Within SCAN, SrCaCrReO6 (F-43m) (remark: doubtful: it includes the strain energy of another functional's geometry) is found to have a mixing enthalpy with respect to Fm-3m Sr2CrReO6 and Fm-3m Ca2CrReO6 of 2.583 meV atom⁻¹. Within GGA-PBEsol, the Al2 Ti1 (001) surface (Cmcm, no. 63) (3.8 Å film) is found to have an average nearest-neighbor distance of 2.688 Å, a slab thickness between the outermost nuclei of 1.885 Å and a separation of the closest pair of atoms of 2.678 Å.